Si-doped InGaZnO₄ (R3m, 11.1% of Zn sites substituted, 1.4×10²¹ cm⁻³), crystal with separate Ga and Zn layers, neutral dopants in a periodic supercell, undoped r2SCAN lattice parameters, without SOC by TASK on r²SCAN geometries (remark: not checked against measurements) -> doping-induced valence band edge shift (aligned at the host cores) -0.160 eV, spectral weight PKm(k) of the valence band edge state 64 %, VBM weight on Si 0.1 %, host-core-aligned shift of the conduction band minimum (CBM) with doping -0.196 eV, unfolded spectral weight of the conduction band minimum 98 %, Si share of the CB edge 0.7 %
ZnO (P63mc) with Al on 1.39% of the Zn sites (5.9×10²⁰ cm⁻³), periodic array of neutral dopants, at the undoped r2SCAN lattice, no spin-orbit coupling by TASK on r²SCAN geometries (remark: not checked against measurements) -> doping-induced valence band edge shift (aligned at the host cores) -0.026 eV, spectral weight PKm(k) of the valence band edge state 96 %, VBM weight on Al 0.0 %, host-core-aligned shift of the conduction band minimum (CBM) with doping -0.041 eV, unfolded spectral weight of the conduction band minimum 100 %, Al share of the CB edge 0.4 %
heavily aluminum-doped β-Ga₂O₃ (C2/m) with dopants occupying 8.33% of the gallium sites (3.2×10²¹ atoms/cm³), ordered array of neutral impurities, 6 nearest-neighbor O, pure host's r2SCAN lattice, local symmetry Cs, spin-orbit coupling neglected by TASK on r²SCAN geometries (remark: not checked against measurements; another form is close in energy, and other methods may prefer it) -> doping-induced valence band edge shift (aligned at the host cores) 0.046 eV, spectral weight PKm(k) of the valence band edge state 98 %, VBM weight on Al 0.1 %, host-core-aligned shift of the conduction band minimum (CBM) with doping 0.111 eV, unfolded spectral weight of the conduction band minimum 99 %, Al share of the CB edge 1.5 %
GaAs (F-43m) with Ge on 3.12% of the As sites (6.9×10²⁰ cm⁻³), periodic array of neutral dopants, at the undoped r2SCAN lattice, no spin-orbit coupling by HSE06 on r²SCAN geometries (remark: not checked against measurements) -> doping-induced valence band edge shift (aligned at the host cores) 0.143 eV, spectral weight PKm(k) of the valence band edge state 95 %, VBM weight on Ge 5.9 %, host-core-aligned shift of the conduction band minimum (CBM) with doping 0.072 eV, unfolded spectral weight of the conduction band minimum 96 %, Ge share of the CB edge 0.9 %
Si:Sb (Fd-3m, 3.12 at.% substitutional, N_Sb = 1.5×10²¹ cm⁻³), neutral dopants in a periodic supercell, undoped r2SCAN lattice parameters, without SOC by LAK on r²SCAN geometries (remark: not checked against measurements) -> doping-induced valence band edge shift (aligned at the host cores) -0.077 eV, spectral weight PKm(k) of the valence band edge state 99 %, VBM weight on Sb 6.3 %, host-core-aligned shift of the conduction band minimum (CBM) with doping -0.117 eV, unfolded spectral weight of the conduction band minimum 96 %, Sb share of the CB edge 9.3 %
Ia-3 In₂O₃ with 4.8×10²⁰ Ga atoms/cm³ occupying 1.56% of the In positions, ordered neutral dopants, site CN = 6 (O neighbors), undoped-host lattice (r2SCAN), site sym. -3, w/o SOC by r2SCAN meta-GGA (remark: not checked against measurements; another form is close in energy, and other methods may prefer it) -> doping-induced valence band edge shift (aligned at the host cores) 0.007 eV, spectral weight PKm(k) of the valence band edge state 99 %, VBM weight on Ga 0.1 %, host-core-aligned shift of the conduction band minimum (CBM) with doping -0.006 eV, unfolded spectral weight of the conduction band minimum 100 %, Ga share of the CB edge 0.8 %
F-43m SiGe host with carbon incorporated at 3.12% of the silicon lattice positions (7.3×10²⁰ cm⁻³), ordered alloy phase, periodic dopants in the neutral charge state, undoped r2SCAN lattice vectors, spin-orbit effects omitted by HSE06 on r²SCAN geometries (remark: not checked against measurements) -> doping-induced valence band edge shift (aligned at the host cores) -0.005 eV, spectral weight PKm(k) of the valence band edge state 97 %, VBM weight on C 1.4 %, host-core-aligned shift of the conduction band minimum (CBM) with doping -0.004 eV, unfolded spectral weight of the conduction band minimum 94 %, C share of the CB edge 2.5 %
ZnO (space group P63mc) doped with 2.6×10²¹ cm⁻³ Br (6.25% of the O sublattice), neutral dopants in a periodic supercell, undoped r2SCAN lattice parameters, without SOC by HSE06 on r²SCAN geometries (remark: not checked against measurements) -> doping-induced valence band edge shift (aligned at the host cores) -0.006 eV, spectral weight PKm(k) of the valence band edge state 84 %, VBM weight on Br 1.6 %, host-core-aligned shift of the conduction band minimum (CBM) with doping -0.259 eV, unfolded spectral weight of the conduction band minimum 92 %, Br share of the CB edge 1.7 %
3C-SiC (F-43m) with P on 1.56% of the Si sites (7.6×10²⁰ cm⁻³), periodic array of neutral dopants, at the undoped r2SCAN lattice, no spin-orbit coupling by r2SCAN meta-GGA (remark: not checked against measurements) -> doping-induced valence band edge shift (aligned at the host cores) -0.022 eV, spectral weight PKm(k) of the valence band edge state 98 %, VBM weight on P 0.3 %, host-core-aligned shift of the conduction band minimum (CBM) with doping -0.037 eV, unfolded spectral weight of the conduction band minimum 99 %, P share of the CB edge 2.5 %
Si3Ge (P-4m2) with Bi on 0.694% of the Si sites (2.5×10²⁰ cm⁻³), ordered alloy, periodic array of neutral dopants, site beside 2 Si and 2 Ge, at the undoped r2SCAN lattice, site symmetry mm2, no spin-orbit coupling by LAK on r²SCAN geometries (remark: not checked against measurements; another form is close in energy, and other methods may prefer it) -> doping-induced valence band edge shift (aligned at the host cores) -0.008 eV, spectral weight PKm(k) of the valence band edge state 99 %, VBM weight on Bi 0.8 %, host-core-aligned shift of the conduction band minimum (CBM) with doping -0.020 eV, unfolded spectral weight of the conduction band minimum 99 %, Bi share of the CB edge 0.8 %
Si-doped InGaZnO₄ (R3m, 25% of Ga sites substituted, 3.1×10²¹ cm⁻³), crystal with separate Ga and Zn layers, neutral dopants in a periodic supercell, undoped r2SCAN lattice parameters, without SOC by r2SCAN meta-GGA (remark: not checked against measurements) -> doping-induced valence band edge shift (aligned at the host cores) -0.131 eV, spectral weight PKm(k) of the valence band edge state 95 %, VBM weight on Si 0.1 %, host-core-aligned shift of the conduction band minimum (CBM) with doping -0.128 eV, unfolded spectral weight of the conduction band minimum 98 %, Si share of the CB edge 3.2 %
4H-SiC (P63mc) with Sn on 1.56% of the Si sites (7.6×10²⁰ cm⁻³), periodic array of neutral dopants, site beside 4 C (hexagonal), at the undoped r2SCAN lattice, site symmetry 3m, no spin-orbit coupling by LAK on r²SCAN geometries (remark: not checked against measurements; another form is close in energy, and other methods may prefer it) -> doping-induced valence band edge shift (aligned at the host cores) 0.014 eV, spectral weight PKm(k) of the valence band edge state 96 %, VBM weight on Sn 1.8 %, host-core-aligned shift of the conduction band minimum (CBM) with doping 0.002 eV, unfolded spectral weight of the conduction band minimum 97 %, Sn share of the CB edge 1.5 %
β-Ga2O3 (C2/m) with Sc on 8.33% of the Ga sites (3.2×10²¹ cm⁻³), periodic array of neutral dopants, site beside 6 O, at the undoped r2SCAN lattice, no spin-orbit coupling by r2SCAN meta-GGA (remark: not checked against measurements) -> doping-induced valence band edge shift (aligned at the host cores) -0.042 eV, spectral weight PKm(k) of the valence band edge state 97 %, VBM weight on Sc 0.3 %, host-core-aligned shift of the conduction band minimum (CBM) with doping 0.273 eV, unfolded spectral weight of the conduction band minimum 93 %, Sc share of the CB edge 1.5 %
heavily antimony-doped β-Ga₂O₃ (C2/m) with dopants occupying 8.33% of the gallium sites (3.2×10²¹ atoms/cm³), ordered array of neutral impurities, 6 nearest-neighbor O, pure host's r2SCAN lattice, local symmetry Cs, spin-orbit coupling neglected by TASK on r²SCAN geometries (remark: not checked against measurements) -> doping-induced valence band edge shift (aligned at the host cores) -0.040 eV, spectral weight PKm(k) of the valence band edge state 84 %, VBM weight on Sb 0.4 %
F-43m InP host with sulfur incorporated at 3.7% of the phosphorus lattice positions (7.3×10²⁰ cm⁻³), periodically arranged neutral impurities, cell dimensions from r2SCAN+rVV10 for the undoped crystal, no spin-orbit interaction by TASK on r²SCAN geometries (remark: not checked against measurements) -> doping-induced valence band edge shift (aligned at the host cores) -0.069 eV, spectral weight PKm(k) of the valence band edge state 97 %, VBM weight on S 1.1 %, host-core-aligned shift of the conduction band minimum (CBM) with doping -0.181 eV, unfolded spectral weight of the conduction band minimum 86 %, S share of the CB edge 4.4 %
Si-substituted beta-Ga₂O₃ (C2/m, Ga-site fraction 1.67%, dopant concentration 6.3×10²⁰ cm⁻³), neutral dopant in a periodic supercell, site coordinated by 4 O, undoped r2SCAN lattice parameters, without SOC by TASK on r²SCAN geometries (remark: not checked against measurements) -> doping-induced valence band edge shift (aligned at the host cores) -0.017 eV, spectral weight PKm(k) of the valence band edge state 97 %, VBM weight on Si 0.0 %, host-core-aligned shift of the conduction band minimum (CBM) with doping -0.038 eV, unfolded spectral weight of the conduction band minimum 100 %, Si share of the CB edge 0.3 %